Zn2CoGaN in P4/mmm | PET-OMat-S (machine-learned potential) | average volume per atom 13.5 Å³ per atom